Computed values

defect chalcopyrite HgGa<sub>2</sub>S<sub>4</sub> / DFT-r2SCAN / ionisation energy of a hydrogen-like donor: 26.32 meV / a<sub>B</sub>* of a hydrogen-like donor: 24.4 Å / ε<sub>static</sub> (point-charge screening): 11.2
CuTaN<sub>2</sub> in I-42d / HSE06+D3 / formation energy per atom: -0.51 eV per atom
Cu<sub>2</sub>HfI<sub>6</sub> in P2<sub>1</sub>/c / r2SCAN+D4 / formation energy per atom: -0.66 eV per atom
(-122)-oriented Y<sub>2</sub>MgNSe<sub>2</sub>F surface in P-1 / DFT-r2SCAN / surface energy: 0.61 J/m^2